{"formula": "orthorhombic MoO3 (molybdenum(VI) oxide)", "sg": "#46", "xc": "r2SCAN", "high-frequency dielectric constant ε_∞": 5.48, "lab value": "MoO3 (Pnma): electronic permittivity 5.31"}
{"formula": "tetragonal SrTeS2", "sg": "#113", "xc": "HSE06", "calculated bandgap [eV]": 2.05}
{"formula": "cubic Cs2MgHgBr6", "sg": "#225", "xc": "r2SCAN+rVV10", "DOS effective mass of electrons m_de [m_e]": 0.20, "electron effective mass in the lightest direction [m_e]": 0.21, "maximum directional electron effective mass [m_e]": 0.21, "splitting between the lowest and next conduction bands at the conduction band minimum [eV]": 4.53, "density of states effective mass of holes m_dh [m_e]": 6.83, "smallest principal effective mass of holes [m_e]": 1.95}
{"formula": "trigonal In3SeCl7", "sg": "#156", "xc": "HSE06+D3", "calculated bandgap [eV]": 3.74}
{"formula": "rhombohedral Tl2PbSe2", "sg": "#166", "xc": "r2SCAN", "clamped-ion permittivity ε_∞ computed with the r2SCAN functional": 15.44}
{"formula": "cubic CaP (calcium monophosphide)", "sg": "#225", "xc": "PBEsol", "mean atomic volume [A^3/atom]": 23.9}
{"formula": "tetragonal InAlO2", "sg": "#122", "xc": "HSE06", "calculated bandgap [eV]": 2.22}
{"formula": "orthorhombic Cs2Se3S2", "sg": "#36", "xc": "HSE06", "calculated min. direct gap [eV]": 2.06}
{"formula": "tetragonal RbTaOCl4", "sg": "#75", "xc": "r2SCAN", "high-frequency dielectric constant ε_∞": 3.22}
{"formula": "tetragonal KCdSn3", "sg": "#107", "xc": "r2SCAN, from the optical spectrum", "conduction-electron plasma energy [eV]": 5.15}
{"formula": "monoclinic In2(CN2)3", "sg": "#12", "xc": "r2SCAN", "high-frequency dielectric constant ε_∞": 3.82}
{"formula": "rhombohedral Li12Zn3Al3Sn2", "sg": "#160", "xc": "PBEsol", "mass density [g/cm3]": 3.20, "total density of states (TDOS) at E_F [per eV per atom]": 0.24}
{"formula": "Ca2SbCl", "sg": "R-3m", "xc": "r2SCAN+rVV10", "mass density [g/cm3]": 3.35, "formation energy with respect to competing phases [meV atom⁻¹]": 129, "cohesive energy of the solid [eV per atom]": 3.87}
{"formula": "tetragonal Mg3Hg", "sg": "#139", "xc": "r2SCAN", "total solar absorptance of a smooth, flat surface [%]": 15, "−ε′/ε″ (300 nm)": 3.71, "300 nm reflectivity [%]": 84, "visible light transmission (VLT) at 10 nm film thickness [%]": 19, "variation of reflectance R with polarisation at 300 nm [points]": 5}
{"formula": "monoclinic Ba3Ti2GeO9", "sg": "#8", "xc": "r2SCAN", "remark": "without LO-TO splitting", "maximum zone-center phonon frequency (no LO-TO splitting) [cm-1]": 733}
{"formula": "trigonal Sc2UO6", "sg": "#162", "xc": "r2SCAN", "calculated min. direct gap [eV]": 1.81}